Simulation summary

Task: estimate the LDA result for Mg/W co-substituted wurtzite GaN with cation-site fractions of 6.25% Mg and 2.08% W (stress-free, one quasi-random Ga44Mg3WN48 cell, single domain) (remark: the same calculation in r2SCAN+rVV10 missed its lab check).
Answer: piezoelectric strain coefficient d33 3.4 pm/V, piezoelectric strain coefficient d31 -1.7 pm/V, piezoelectric strain coefficient d15 -3.4 pm/V and effective thin-film piezoelectric constant d33,f, clamped in plane, along c 2.48 pm/V

Q: What does ωB97M-V//ωB97X-D3(BJ) give for the gas-phase dissociative ionization e⁻ + n-Si4H10 → SiH3SiHSiH2SiH3⁺ + H + 2 e⁻ (parent molecule: tetrasilane) (remark: not checked against measurements)?
A: The E_th (thermochemical, 0 K) is 10.24 eV.

Q: What does PBE0-D3(BJ)/SMD//B3LYP-D4 with no outer waters give for the aqueous conversion of [NbO(C5H7O2)(OH)2(H2O)] (distorted octahedral, singlet, ligand bound by 2 carbonyl O) to [NbO(C5H7O2)(OH)2] (square pyramidal, singlet, ligand bound by 2 carbonyl O) (balanced by liquid water; ligand, in any protonation state: acetylacetonate) (remark: not checked against measurements)?
A: The standard Gibbs energy change (ΔG°, 25 °C) is 5.1 kJ mol⁻¹.

Task: estimate the DD-RSH-CAM result for Ni on the Ga site in corundum-type gallium oxide (remark: a further charge may be stable; this method missed its lab check).
Answer: lowest stable charge state -1 e

Q: What does PBE0-D3(BJ) on r2SCAN+rVV10 geometries give for the reaction Si-CH3 + NH3 → Si-NH2 + CH4 of one molecule with one Si-CH3 bond in amorphous SiC:H dielectric whose H atomic fraction is 42% (represented by Si₄₀C₄₄H₆₀) (at one 1.88 Å bond picked as typical, with the attacked Si bonded to 4 C, and the leaving C to 3 H and 1 Si at angles of 106°, 108° and 120° to the bond) (remark: the same calculation in r2SCAN+rVV10 missed its lab check on reaction energies; the glass is a bond-switching model)?
A: The ΔE_r (free gas + empty glass → reacted glass + free gaseous byproduct, < 0 if favorable) is -0.65 eV.

Task: estimate the B3LYP-D4/C-PCM result for the second intermediate along the reaction coordinate for Si–O cleavage by OH⁻ in water (SiO₂ modeled as a Si(OH)₃-OSi(OH)₃ cluster) (6 further explicit waters, etchant at 1 mol/L, associative path; at this point: adduct).
Answer: Si–O_LG distance (LG: leaving group) 1.656 Å

Q: What does ωB97M-V//ωB97X-D3(BJ) give for the gas-phase dissociation V(NEtMe)⁻ → V⁻ + NEtMe (remark: not checked against measurements)?
A: The 0 K dissociation energy is 2.95 eV.

Task: estimate the r2SCAN on r2SCAN+rVV10 geometries result for a free-standing (011) film of 8 cation layers cut from polar orthorhombic (Pca21) HfO2 (polar axis c, with 2 H2O taken up on each face per 37 Å² cell) (remark: the same calculation in r2SCAN+rVV10 missed its lab check; includes the effect of the field from its faces' net charge; rough, as the bare film leaves this phase).
Answer: mean H₂O uptake energy per molecule, relative to the adsorbate-free film (negative if downhill) -1.269 eV

Q: What does optB88-vdW//rev-vdW-DF2 give for the reaction HCOOH* → COOH* + H* on Mo(110) precovered with 8.9 Cl per nm² (1.12 nm² cell) (remark: the same calculation in rev-vdW-DF2 missed its lab check on clean surfaces' barriers; the layer rearranges into a higher form than its reference, and a lower one may exist; it binds differently on the clean surface)?
A: The change in transition-state energy from the clean surface, with both energies relative to the gas is 2.27 eV.

Q: What does r2SCAN+rVV10 give for a freestanding Hf₀.₅Zr₀.₅O₂ membrane with (001) faces and 6 cation layers, derived from the polar oIII polymorph (Pca2_1) (polar axis c, Hf and Zr in alternate planes, 1×2 cell, with 2 × (OH⁻ added on the positive face and H⁺ added on the negative face), doped with 1 La for Hf and 1 interstitial H per 53 Å² cell, dopants in the outermost cation layer at the polarization's positive face) (remark: this method missed its lab check; includes a lasting rearrangement of the host with the dopants in the middle)?
A: The segregation energy relative to the film center (negative if favorable) is -1.992 eV per La.

Q: What does r2SCAN+rVV10 give for held-flat layered hexagonal Ga₀.₇₅Sc₀.₂₅N with 12.5% O substituting on the anion sublattice and 4.17% charge-compensating vacancies on the cation sublattice (stress-free, one quasi-random Ga34Sc12N42O6 cell)?
A: The effective coordination number around Ga is 4.0, the d_mean(Ga), bond length is 1.981 Å, the effective coordination number around Sc is 4.7, the d_mean(Sc), bond length is 2.111 Å, the effective coordination number around N is 4.0 and the d_mean(N), bond length is 2.011 Å.

Task: estimate the r2SCAN+rVV10 result for Ba-doped monoclinic Hf₀.₅Zr₀.₅O₂ (P21/c) with Ba on 6.25% of cation sites and charge-compensating vacancies on 3.12% of O sites (stress-free, one quasi-random Hf15Zr15Ba2O62 cell).
Answer: mean BEC of Ba 2.88 e, mean BEC of Hf 5.15 e, mean BEC of Zr 5.20 e and mean BEC of O -2.60 e

Q: What does HSE give for Si in place of Zr in the TiN(111)/Hf₀.₅Zr₀.₅O₂ (orthorhombic)/TiN(111) heterostructure with a surplus of 5.6 O per nm² (3.2 Å from the electrode's outer plane at interface 2, in the orthorhombic Hf0.5Zr0.5O2, at a site bonded to 6 O, 6.3×10¹³ per cm²) (remark: one site in one model; run without spin; a hybrid's energy for a metal is a doubtful reference; not checked against measurements)?
A: The formation energy with electrons exchanged at the electrode Fermi level and atoms exchanged with silicon and hcp zirconium is 2.37 eV.

Q: What does r2SCAN+rVV10 give for rearranged amorphous SiO₂ with free OH groups after adsorption of 0.7 HF/nm² (1.45 nm² cell) (remark: a rebuilt layer, which a real surface needn't reach; one patch of a glass that a learned potential made)?
A: The number of severed backbonds in the slab cell is 1.

Q: What does HSE give for N_O in amorphous In-Ga-Zn-O (In:Ga:Zn = 3:2:1) (at an O site originally bonded to Ga at 1.91 Å, In at 2.17 Å, In at 2.21 Å, Zn at 2.24 Å) (remark: a learned potential made the glass; not checked against measurements, and a related check on crystals missed; a single hole may be bound too weakly; one site in one model)?
A: The E_c − ε(+/0) is 1.03 eV, the E_c − ε(0/-) is 0.89 eV, the ε(+/0) − E_v is 1.35 eV and the ε(0/-) − E_v is 1.49 eV.

Task: estimate the a mean-field microkinetic model on optB88-vdW//rev-vdW-DF2 (worse than guessing on published processes) result for thermal ALD of RuSi on Ru/Si-terminated CsCl-type RuSi(110) from Ru(chd)(CO)3, then SiH3Cl (doses: 10 Pa for 2 s then 100 Pa for 10 s, with 5 s purges, chd: 1,3-cyclohexadiene) (remark: this model missed its lab check; growth from the precursor alone may be false; the model has no sink for the precursor's carbon, so any that stays limits growth; some by-products' volatility is assumed; saturation is unsure, as dense layers rebuild the surface; no growth of RuSi, with solid SiC favoured; that may be false, as this functional puts deposition too far uphill).
Answer: net growth per cycle (GPC) of Ru at 300 °C 0.058 atoms/nm² and net growth per cycle (GPC) of Si at 300 °C 0.087 atoms/nm²

Task: estimate the r2SCAN+rVV10 result for isolated Li atom on free-standing monolayer h-BN with a four-atom hole (one N and its 3 neighbours) passivated by one H on each of its 6 rim atoms (where it lands).
Answer: Q_B(Li) 0.21 e, Hirshfeld spin moment of Li 0.68 μB, net magnetic moment (spin) 1 μB and shortest Li–N interatomic distance 2.17 Å

Q: What does r²SCAN give for a Ga atom (bonded to 4 O; to 5 O without the defect; 2.39 Å from the defect) at an O vacancy (charge +2; the missing O was bonded to 2 Ga and 1 Zn; nearest metals Ga at 2.3 Å, Zn at 2.4 Å, Ga at 2.4 Å, Ga at 3.1 Å and In at 3.5 Å) in a-InGaZnO₄ (remark: such values missed their lab check; a learned potential made the glass; the sign means little, as η is near 1)?
A: The ⁷¹Ga C_Q is -7.9 MHz and the quadrupolar asymmetry parameter η_Q is 0.91.

Q: What does ωB97X-D3(BJ) give for gaseous SnH3(vinyl)⁻ (doublet, anion of: trihydrido(vinyl)tin) (remark: the ion is at best metastable)?
A: The zero-point vibrational energy is 1.558 eV.

Task: estimate the r²SCAN result for polar o-HfO₂ with 6.25% of the cations replaced by Ce ((001) film at +3% biaxial strain, one quasi-random Hf30Ce2O64 cell, single domain, axis 1 the long one and 3 along the polarization as counted from fluorite) (remark: not checked against measurements).
Answer: e33 -3.07 C m⁻², e31 -5.69 C m⁻², e32 -2.80 C m⁻², e15 -1.01 C m⁻² and e24 0.04 C m⁻²

Q: What does scalar-relativistic r2SCAN give for an isolated pair of neutral Te and Cs atoms (lowest electronic state found, relative to the separate atoms) (remark: not checked against measurements)?
A: The E_int at R = 1.4 Å is 78.73 eV, the E_int at R = 1.5 Å is 55.92 eV, the E_int at R = 1.6 Å is 39.43 eV, the E_int at R = 1.8 Å is 19.53 eV, the E_int at R = 2 Å is 9.033 eV and the E_int at R = 2.2 Å is 3.458 eV.

Q: What does r²SCAN give for an O vacancy (charge +2) in amorphous In-Ga oxide (In:Ga = 1:1) (remark: not checked against measurements; a learned potential made the glass; without the cell's charged background, about 0.2 eV higher per unit of positive charge; with the core hole its sign may differ; some sites include a lasting rearrangement of the glass)?
A: The initial-state O 1s binding energy shift (averaged over O atoms within 4 Å of the defect, relative to the same atoms in the defect-free structure, mean of 16 sites) is 0.09 eV, the defect-induced change in the average initial-state 1s binding energy of the same oxygen atoms within 4 Å of the defect (minimum across 16 sites) is -0.10 eV and the initial-state O 1s binding energy shift (averaged over O atoms within 4 Å of the defect, relative to the same atoms in the defect-free structure, maximum of 16 sites) is 0.33 eV.

Task: estimate the LC-ωPBE-D3(BJ)/SMD//B3LYP-D4 result for the Al–O bond-breaking reaction between HF₂⁻ and Al(OH)₂(H₂O)-OSi(OH)₃ (aluminum silicate in the cluster approximation) under aqueous conditions (3 further explicit waters, etchant at 1 mol/L, a path on which the metal first binds the new group) (remark: this method missed its lab check; includes the metal's uptake of water; the metal may hold too few waters; forms with a further bridge, which can be much lower, were left out).
Answer: Gibbs free energy of the reactant complex relative to the separated reactants at 25 °C -9.7 kJ mol⁻¹, activation free energy ΔG‡ from the isolated reactants to TS1 at 25 °C (H transfer with formation of the Al-F bond) 10.4 kJ mol⁻¹, G_rel of the 1st intermediate (intact bond, new metal-bound group other than H2O, T = 25 °C, referenced to separated reactants) -45.4 kJ mol⁻¹, ΔG‡(TS2) with respect to the separated reactants for Al–F bond formation at 25 °C -19.2 kJ mol⁻¹, ΔG(IM2) relative to isolated reactants (bond unbroken, new metal-bound group other than H₂O, T = 25 °C) -75.6 kJ mol⁻¹ and TS3 Gibbs energy vs. free reactants (3 H transfers, 25 °C) -21.0 kJ mol⁻¹

Task: estimate the rev-vdW-DF2 result for the band of the scissor of CH2 bonded to C and N (mixed with the antisymmetric deformation of CH3 bonded to C; antisymmetric deformation of CH3 bonded to N; 2 modes per cell) at the reacting site after the step Hf(NEtMe)4 → Hf(NEtMe)3* + NEtMe* on Si(100)-p(2×2) (clean, buckled dimers) (1.2 nm² cell) (remark: not checked against measurements; the product may have lower forms).
Answer: IR intensity per cell from the dynamic dipole normal to the surface 3.0 km/mol

Task: estimate the rev-vdW-DF2 result for Mo(NH₃)Cl* decomposition to Mo(NH₂)Cl* + H* over Mo/N-terminated β-Mo₂N(001).
Answer: N-H bond length in the transition state (breaking bond) 1.33 Å, magnitude of the TS imaginary frequency with the slab atoms held fixed 1118 1/cm, transition-state net Bader charge of the adsorbate -0.39 e and zero-point energy correction to the forward activation energy -0.16 eV

Task: estimate the ωB97M-V//ωB97X-D3(BJ) result for the dissociative (e,2e) reaction of gas-phase SiFClI₂ leading to neutral SiFClI and the I⁺ ion (remark: not checked against measurements).
Answer: E_th (thermochemical, 0 K) 13.39 eV

Q: What does ωB97M-V/SMD//B3LYP-D4 give for the reaction in water of the NH₂O⁻ anion with the silicon nitride model compound Si(NH₂)₃-NHSiH₃ to break the Si–N bond (3 further explicit waters, etchant at 1 mol/L, associative path) (remark: this method missed its lab check; the change with temperature is unreliable; ωB97M-V's Si-N barriers are far below those from measured etch rates)?
A: The ΔG‡ at 80 °C (maximum rise in G from the reactants or any prior minimum) is 71.8 kJ mol⁻¹ and the log10 of the Eyring rate constant per bond (s⁻¹) at 80 °C and 1 M etchant is 2.3.

Task: estimate the harmonic transition-state theory on RPBE//rev-vdW-DF2 result for the decomposition of chemisorbed or physisorbed CH₃NH₂ to surface-bound CH₃NH and H on Al/Ir-terminated IrAl(110).
Answer: log10 of the forward rate constant in s⁻¹ at 200 °C 4.6, log10 of the forward rate constant in s⁻¹ at 300 °C 6.1, log10 of the forward rate constant in s⁻¹ at 400 °C 7.2, log10 k_b (s⁻¹ per site, unit coverages) at 300 °C 5.1 and log10 of the reaction probability per gas-surface collision at 300 °C -7.0

Task: estimate the rev-vdW-DF2 result for trisilylamine adsorbed on Ru(0001), with a full layer of H in fcc hollows (coverage 0.99 per nm², intact) (remark: not checked against measurements).
Answer: adsorption energy, defined as E(adsorbate/surface) − E(surface) − E(free adsorbate) -0.52 eV

Q: What does r2SCAN+rVV10 give for Cd-doped polar orthorhombic Hf₀.₅Zr₀.₅O₂ (Pca2₁) with Cd on 6.25% of cation sites and charge-compensating vacancies on 3.12% of O sites (stress-free, one quasi-random Hf15Zr15Cd2O62 cell, uniform polarization reversal with oxygen crossing the cation planes, through Pbcm) (remark: not checked against measurements)?
A: The barrier height for polarization switching is 142.8 meV per formula unit, the energy of the polarization-reversed state with respect to the starting state, for a fixed dopant arrangement is 1.5 meV per formula unit and the spontaneous polarization P_s (half the switched charge along c) is 63.0 μC/cm2.

Q: What does PBE0-D3(BJ)/SMD//B3LYP-D4 with no outer waters and a literature proton hydration energy give for the aqueous equilibrium [TiO(H2O)5]²⁺ + Cl⁻ + H⁺ ⇌ [TiCl(OH)(H2O)4]²⁺ + H2O (remark: not checked against measurements, and ωB97M-V/SMD's mean absolute error on binding constants is 8.1 log units)?
A: The common logarithm of the reaction equilibrium constant at 25 °C is 0.8.

Task: estimate the r2SCAN with semicore states result for a Zn atom (bonded to 5 O at 2.02 to 2.20 Å) in non-crystalline In–Ga–Zn oxide with [In]:[Ga]:[Zn] = 4:2:3 (defect-free, quenched sample 1) (remark: such values missed their lab check; a learned potential made the glass).
Answer: ⁶⁷Zn quadrupole coupling constant (C_Q) 15.1 MHz